Simulation summary

| formula | space group | theory | calculated energy gap [eV] |
|---|---|---|---|
| Ni₄Pd₁₅Pt | P4/mmm | HSE06 | 0.00 |
| K₂Ba₂US₆ | C2/m | HSE06 | 2.37 |
| K₈TiP₄ | Fd3̄m | HSE06 | 1.26 |
| AcTeBr | Pnma | HSE06 | 1.73 |
| V₃Mo(PO₄)₆ | P1 | r2SCAN+U | 0.54 |
| Nb₅VSn₂ | P4̄m2 | r2SCAN | 0.00 |
| LiBaLaBr₆ | P3̄1c | HSE06 | 5.58 |
| CaFeNb₂N₄ | Cmcm | HSE06 | 0.00 |
| Ag₂ScAsSe₄ | Imma | HSE06 | 0.35 |
| La3Fe2Si2N3 | I4/mmm | HSE06 | 0.00 |
| SrAs₂O₆ | P3̄1m | HSE06 | 5.60 |
| KTlPb₂Cl₈ | P2/m | HSE06 | 2.30 |